DFT results

With r2SCAN, we obtain for Mg solute atom at an Ti lattice site near the I2 SF on (0001) of hexagonal Ti [P63/mmc, hexagonal] (remark: not checked against measurements; this method probably overstates the magnetism) a segregation energy at the site closest to the fault plane (negative = bound) of -0.208 eV.
Calculations on Ni on Al's site at the top of the slip by 1/6[11-2] on (111) in Al [Fm-3m] with r2SCAN (remark: not checked against measurements) yield a segregation energy at the site closest to the fault plane (negative = bound) of -0.015 eV, an E_seg at the most stable site near the fault, negative for binding of -0.032 eV and a Δγ per 1% of sites (dilute random solution estimate) of 0.3 mJ/m².